Computed values

Hf2Sn2PtSe10, Se-site As (AsSe) (site 3 of 10) in a sheet, 5% As doping; HSE12 (remark: doubtful); net spin moment of the cell 1 μB
MnNiF6 [No. 148], Mn-site Ti (TiMn), 1 out of 4; r2SCAN+rVV10; net spin moment of the cell 17 μB; largest spin moment on one atom 2.648 μB
karrooite (magnesium dititanate), Ti-site Ir (IrTi), 1 out of 12; DFT (r2SCAN); net spin moment of the cell 1 μB; largest spin moment on one atom 0.524 μB
TlGaF6 [No. 148], neutral missing F atom (VF), calculated in a cell of 32 atoms; DFT-PBEsol; net spin moment of the cell 0.926 μB; largest spin moment on one atom 0.231 μB
Y3VO7 [No. 20], neutral missing O atom (Va_O) (site 1 of 5), calculated in a cell of 44 atoms; r2SCAN+rVV10; net spin moment of the cell 2 μB; largest spin moment on one atom 0.763 μB
BaTiO3 [Amm2], Cr substituting for Ti, 1 in 8; DFT (r2SCAN); net spin moment of the cell 2 μB; largest spin moment on one atom 1.716 μB
Li8IrO6 [No. 148], Li-site Pb (PbLi) (4-fold site), 12.5% Pb doping; BLYP; net spin moment of the cell 0.000 μB; largest spin moment on one atom 0.000 μB
BaBOF3 [No. 14], B-site Ni (NiB), 1 out of 8; DFT-PBEsol (remark: doubtful: the cell isn't fully relaxed); net spin moment of the cell 3 μB; largest spin moment on one atom 1.826 μB
CsLiMgS2 [No. 12], S-site P (PS) (5-fold site), 1 out of 12; DFT (r2SCAN); net spin moment of the cell 1 μB; largest spin moment on one atom 0.507 μB
Y2VO5 [C2/c], In substituting for V, 1 in 4; DFT (r2SCAN); net spin moment of the cell 2 μB; largest spin moment on one atom 0.756 μB
β-zirconium(IV) molybdate, Zr-site Ta (TaZr), 1 out of 4; EV93; net spin moment of the cell 0.998 μB; largest spin moment on one atom 0.317 μB
Cd3S2Te [No. 8], Cd-site Mn (MnCd) (next to 3 S and 1 Te), 1 out of 15; Hartree-Fock; net spin moment of the cell 5 μB; largest spin moment on one atom 4.717 μB
orthorhombic CZSiS, Zn-site Fe (FeZn), 1 out of 4; r2SCAN+rVV10; net spin moment of the cell 4 μB; largest spin moment on one atom 3.283 μB
chalcopyrite silver aluminum ditelluride, Ag-site Re (ReAg), 1 out of 8; DFT-PBEsol (remark: doubtful: the moment doesn't fit the electron count, so bands are partly filled on this k-mesh); net spin moment of the cell 0.815 μB; largest spin moment on one atom 0.425 μB
LaPbO2Cl [No. 11], La-site Ba (BaLa), 1 out of 6; DFT-PBEsol (remark: doubtful: the moment doesn't fit the electron count, so bands are partly filled on this k-mesh); net spin moment of the cell 0.896 μB; largest spin moment on one atom 0.176 μB
rutile magnesium difluoride, Mg-site Ag (AgMg), 1 out of 8; TASK; net spin moment of the cell 0.998 μB; largest spin moment on one atom 0.659 μB
chalcopyrite cadmium germanium diarsenide [No. 122], Ge-site Mg (MgGe), 10% Mg doping; DFT-PBEsol (remark: doubtful); net spin moment of the cell 0.390 μB; largest spin moment on one atom 0.025 μB
Rb2MnI6 [No. 225], neutral missing I atom (VI), calculated in a cell of 36 atoms; DFT (LDA) (remark: doubtful: the moment doesn't fit the electron count, so bands are partly filled on this k-mesh); net spin moment of the cell 13.24 μB; largest spin moment on one atom 3.835 μB
α-copper(II) orthovanadate [No. 2], vanadium-site Te (Te_V), 1 out of 4; r2SCAN+rVV10; net spin moment of the cell 5 μB; largest spin moment on one atom 0.659 μB
Cu2MnSiS4 [No. 121], neutral antisite Cu on the Si sublattice (CuSi), calculated in a cell of 32 atoms; BEEF-vdW; net spin moment of the cell 17 μB; largest spin moment on one atom 4.174 μB
MgO (magnesium monoxide), Mg-site Re (ReMg), 1 out of 27; r2SCAN+D3(BJ)-ATM; net spin moment of the cell 1 μB; largest spin moment on one atom 0.610 μB
MnAl (manganese aluminum) [No. 221], Al-site Rh (RhAl), 1 out of 16; hybrid DFT (HSE06) (remark: doubtful); net spin moment of the cell 61.35 μB
B-divanadium pentoxide, vanadium-site Co (Co_V), 1 out of 8; N12; net spin moment of the cell 1.997 μB; largest spin moment on one atom 0.973 μB
FeSeO3F [P21/c], S substituting for O (site 1 of 3), 1 in 24; DFT (r2SCAN) (remark: not the ground state); net spin moment of the cell 40 μB; largest spin moment on one atom 4.067 μB
thortveitite (Sc2Si2O7) [C2/m], Cu substituting for Si, 16.7% Cu; DFT-PBEsol; net spin moment of the cell 3 μB; largest spin moment on one atom 1.017 μB
anticotunnite dilithium oxide, Li-site Si (SiLi) (4-fold site), 1 out of 32; SCAN+rVV10; net spin moment of the cell 1 μB; largest spin moment on one atom 0.176 μB
Ba2TiO4 [P21/c], Lu substituting for Ba (8-fold site), 1 in 8; SOGGA; net spin moment of the cell 0.996 μB; largest spin moment on one atom 0.433 μB
hexagonal chromium disilicide, Cr-site Au (AuCr), 1 out of 9; LAK (remark: doubtful); net spin moment of the cell 1 μB; largest spin moment on one atom 0.947 μB
PtS (platinous sulfide) [No. 131], S-site Ge (GeS), 1 out of 16; DFT (r2SCAN); net spin moment of the cell 1.998 μB; largest spin moment on one atom 0.200 μB
YCu3Se3 [No. 148], Cu-site Ni (NiCu), 1 out of 12; DFT-PBEsol (remark: doubtful); net spin moment of the cell 0.385 μB; largest spin moment on one atom 0.261 μB
SiGe [No. 146], neutral missing Ge atom (VGe) (site 3 of 4), calculated in a cell of 48 atoms; hybrid DFT (HSE06) (remark: doubtful); net spin moment of the cell 0.250 μB; largest spin moment on one atom 0.031 μB
CdRhF6 [No. 148], neutral interstitial Rh (Rh_i), calculated in a cell of 32 atoms; DFT (r2SCAN); net spin moment of the cell 0.967 μB; largest spin moment on one atom 0.542 μB